First-principles data

compound	case	method	remark	segregation energy from its most stable site in bulk Cu (negative if bound) (most stable site) [eV]
O at the Σ17 (410)[001] symmetric tilt grain boundary in fcc Cu	with 1.26 solute atoms per square nanometre	r²SCAN	this method missed its lab check	-1.31